Simulation summary

hexagonal Ag3AsCa3PSb [P-6] by PET-OMAD-S+D3(BJ) (machine-learned potential) -> bulk modulus B 74 GPa
monoclinic AsCl2PSn2 [Pm], sheet, 2-layer-thick film by DFT-LDA (remark: doubtful) -> electron affinity 4.51 eV
monoclinic CoGeNiSi [P2_1], (1 0 0) face, 13.7 Å thick by r²SCAN -> theoretical band gap E_g 0.00 eV
arsenic telluride (As2Te3), sheet by GGA-PBEsol -> ionization energy 4.77 eV
hexagonal S4Ti3 [P6_3/m], (0001) face, 5.0 Å thick by GGA-PBE (remark: doubtful) -> WF 4.24 eV
Heusler AlRu2Ti [Fm-3m], (1 1 0) face, 12.8 Å thick by GGA-PBEsol -> theoretical band gap E_g 0.00 eV
Ba2ZrTiO6 [Fm-3m], neutral Ti vacancy, 40-atom cell, from the pure elements by PET-OMat-S+D3(BJ) (machine-learned potential) -> E_f 15.09 eV
Cd2SeTe [P3m1], (11-20) surface, 6.7 Å film by TPSS -> theoretical band gap E_g 1.88 eV